DFT results

crystal  system  functional  remark  result
a-SiOₓ, x = 1.5, with a single Cu interstitial  E_F − E_VBM = E_g/2  HSE06 on r²SCAN geometries  not checked against measurements; the glass is a bond-switching model  most stable charge state 1 e
amorphous-phase InGaZnO4  O atom (bonded to 1 In, 1 Ga and 1 Zn; 2.56 Å from the defect) at an O vacancy (charge +2; the missing O was bonded to 2 Ga and 1 Zn; nearest metals Ga at 2.3 Å, Zn at 2.4 Å, Ga at 2.4 Å, Ga at 3.1 Å and In at 3.5 Å)  HSE06 on r²SCAN geometries  such values missed their lab check; a learned potential made the glass  quadrupole coupling C_Q of ¹⁷O 5.51 MHz